First-principles data

Ca3Pd (space group Cmcm) / r2SCAN, for the best-conducting or the mean polarisation / lowest plasmon energy for the most conductive or the average polarisation: 9.30 eV
Cu3K3S4 (space group P-6m2), wavelength: 633, thickness: 10 / r2SCAN, for the best-conducting or the mean polarisation / lowest plasmon energy for the most conductive or the average polarisation: 1.93 eV
ThSiI (space group P-3m1) / r2SCAN+rVV10, for the best-conducting or the mean polarisation / lowest plasmon energy for the most conductive or the average polarisation: 15.85 eV
Sn3InNi2 (space group Fmm2) / r2SCAN, for the best-conducting or the mean polarisation (remark: above a zero of ε1 at 2.58 eV that is too damped to count) / lowest plasmon energy for the most conductive or the average polarisation: 14.44 eV
PdAg4Cd2In2 (space group Fmmm) / r2SCAN, for the best-conducting or the mean polarisation / lowest plasmon energy for the most conductive or the average polarisation: 8.45 eV
Al3Ca2Li (space group R-3m) / r2SCAN, for the best-conducting or the mean polarisation / lowest plasmon energy for the most conductive or the average polarisation: 12.27 eV
PdSr2 (space group Pnma) / r2SCAN, for the best-conducting or the mean polarisation / lowest plasmon energy for the most conductive or the average polarisation: 6.33 eV
In2CdAu2 (space group P63/mmc) / r2SCAN, for the best-conducting or the mean polarisation / lowest plasmon energy for the most conductive or the average polarisation: 8.41 eV